A (001) slab of triclinic C$_{26}$H$_{26}$O$_{2}$N$_{10}$S$_{14}$ [#2] was studied in the study of adsorption in HSE06+D4 (starting from r²SCAN's structures), where its HSE06-D4 adsorption energy of H$_{2}$O equals -0.39 eV.